Within vdW-DF, a Cd-on-Li substitution in NaLi$_2$LaP$_2$ [P$\bar{3}$m1] (substitution level 1/18) is found to have a calculated widest gap near the Fermi level of 0.817 eV and a calculated gap between filled and empty levels of 0.000 eV. Mg$_3$Ge$_2$ [P4/mbm] was studied in HSE06 (remark: doubtful: it includes the strain energy of another functional's geometry), where its energy of formation equals -0.15 eV/atom. a (11-20)-oriented AuBa2N surface [R-3m, #166] (10.0 Å thick) was studied in HSE06, where its mean distance to the nearest neighbour equals 2.768 Å, its distance between the film's outermost nuclei equals 9.014 Å and its shortest distance between two atoms equals 2.478 Å. Within HSE06, the (11-20) surface of CaLaPt4In2 [P-6m2] (4.6 Å film) is found to have a density of states within about 0.2 eV of the Fermi level of 0.482 states/eV per atom. Within r2SCAN, Pd substituting for Si in Bi4Si3O12 [I-43d] (1 in 6) is found to have a substitution energy of 10.60 eV. LaCoN$_3$(100) [P$\bar{1}$] (film 4.0 angstroms in thickness) was studied in HISS+SOC, where its calculated band gap equals 2.23 eV. Within OFR2, a neutral S vacancy in HfZrTaS6 [P312] (27-atom cell) is found to have a density of states within about 0.4 eV of the Fermi level of 0.425 states/eV per atom. Si substituting for Al (site 4 of 6) in Ru2NiAgAl6 [C2] (1 in 18) was studied in HSE06, where its density of states within about 0.4 eV of the Fermi level equals 0.155 states/eV per atom. Within rev-vdW-DF2, a neutral Se vacancy (site 5 of 7) in ordered Hf$_{0.75}$Zr$_{0.25}$Se$_{1.75}$Te$_{0.25}$ [P3m1] (36-atom host supercell) is found to have a density of states within about 0.4 eV of the Fermi level of 0.343 states/eV per atom. CoRh$_2$Se$_2$S$_2$ [Imma] was studied in BEEF-vdW (remark: doubtful: it includes the strain energy of another functional's geometry), where its energy of mixing from CoRh2S4 and CoRh2Se4 in the Fd-3m structure equals 12.17 meV/atom. CaY$_2$Ag$_6$(10$\bar{1}$0) [P6/mmm] (film 7.0 angstroms in thickness) was studied in PET-OMat-S (machine-learned potential), where its surface energy equals 0.88 J/m2. A Cu-on-Mg substitution in MgSc$_2$MnO$_6$ [R$\bar{3}$] (substitution level 1/4) was studied in HSE06, where its calculated gap between filled and empty levels equals 2.607 eV, its net spin moment of the cell equals 13 μB and its largest spin moment on one atom equals 2.949 μB. MgCu$_2$In(10$\bar{1}$0) [P6$_3$/mmc] (film 11.3 angstroms in thickness) was studied in r2SCAN+D3(BJ)-ATM, where its calculated band gap equals 0.00 eV. A neutral Se vacancy (site 1 of 2) in ordered InSe$_{0.5}$S$_{0.5}$ [P6$_3$mc] (48-atom host supercell) was studied in HSE06+D3(BJ), where its calculated widest gap near the Fermi level equals 1.198 eV and its calculated gap between filled and empty levels equals 1.198 eV. Within HISS, Sn$_2$Ge$_3$C(100) [Imm2] (film 9.7 angstroms in thickness) is found to have an electron affinity of 4.28 eV. Sb$_7$PS$_{12}$ [Pm] was studied in HSEsol, where its calculated band gap equals 1.20 eV.